Calculated properties

- D019 Fe3Ge in P6_3/mmc, (10-11)-oriented surface, 6.0 Å thick: DFT (PBEsol) surface energy 2.36 J/m2
- TaCaBa2O6 in C2/m, (010)-oriented surface, 5.9 Å thick: WC (remark: doubtful: it includes the strain energy of another functional's geometry) surface energy 1.02 J/m2
- In3Al2PAs4 in Imm2, (100) surface, 8.3 Å film: HSE06 hybrid DFT surface energy 0.64 J/m2
- Al5Pt4Rh in P4/m, (110)-oriented surface, 14.3 Å thick: MACE-MPA-0 (machine-learned potential) surface energy 1.62 J/m2
- SnPdZr in Pnma, (100)-oriented surface, 13.0 Å thick: HSE12s (remark: doubtful: it includes the strain energy of another functional's geometry) surface energy 1.63 J/m2
- Ni5GeAs2 in Immm, (001) surface, 16.8 Å film: DFT (PBEsol) surface energy 1.23 J/m2
- Ru2TaTi3 in P4/mmm, (110)-oriented surface, 6.5 Å thick: DFT (PBEsol) surface energy 2.62 J/m2
- In3AlAs4 in P3m1, (11-20) surface, 6.3 Å film: DFT-LDA (remark: doubtful: it includes the strain energy of another functional's geometry) surface energy 0.65 J/m2
- Ir2Pt in Cmcm, (001) surface, 9.6 Å film: HSE06 hybrid DFT (remark: doubtful: it includes the strain energy of another functional's geometry) surface energy 2.88 J/m2
- Co2Ag2Cu in R3m, (11-20) surface, 8.0 Å film: r2SCAN meta-GGA surface energy 1.21 J/m2
- Cu5Rh in C2/m, (010)-oriented surface, 7.3 Å thick: GAM (remark: doubtful: it includes the strain energy of another functional's geometry) surface energy 1.54 J/m2
- AlGaAu2Ba in I-4m2, (100)-oriented surface, 4.5 Å thick: DFT (PBEsol) surface energy 0.94 J/m2
- GaCu2La2 in P4/mbm, (101)-oriented surface, 3.5 Å thick: HSE06 hybrid DFT (remark: doubtful: it includes the strain energy of another functional's geometry) surface energy 0.99 J/m2
- CuAg3 in R-3m, (11-20)-oriented surface, 5.6 Å thick: EAM (force field) surface energy 1.04 J/m2
- ZnCuTi4 in P4/mmm, (110)-oriented surface, 10.3 Å thick: r2SCAN meta-GGA surface energy 2.12 J/m2
- CuSr2 in I4/mmm, (110)-oriented surface, 8.0 Å thick: mBEEF (remark: doubtful: it includes the strain energy of another functional's geometry) surface energy 0.43 J/m2
- AlNi4Hf2Mg in P-3m1, (10-10)-oriented surface, 10.7 Å thick: DFT-LDA (remark: doubtful: it includes the strain energy of another functional's geometry) surface energy 2.84 J/m2
- chalcopyrite In0.5Ga0.5Sb, (110)-oriented surface, 11.2 Å thick: MS-PBEl (remark: doubtful: it includes the strain energy of another functional's geometry) surface energy 0.44 J/m2
- Ni2Fe3Mn2 in C2/m, (100)-oriented surface, 14.8 Å thick: DFT (PBEsol) (remark: not the ground state; doubtful) surface energy 3.05 J/m2
- Ta2Ti3C4 in C2/m, (001)-oriented surface, 19.6 Å thick: DFT (PBEsol) surface energy 2.85 J/m2
- CsAuC2 in P4/mmm, (110) surface, 13.4 Å film: r2SCAN+rVV10+SOC surface energy 0.21 J/m2
- galena (PbS) in Fm-3m, (110) surface, 8.3 Å film: DFT (PBEsol) surface energy 0.36 J/m2
- ZnPd4Ti4 in I4/mmm, (001)-oriented surface, 7.6 Å thick: DFT (PBEsol) surface energy 2.01 J/m2
- Ho2O3 in P-3m1, (0001) surface, 11.5 Å film: MACE-MPA-0+D3(BJ) (machine-learned potential) (remark: not the ground state) surface energy 1.22 J/m2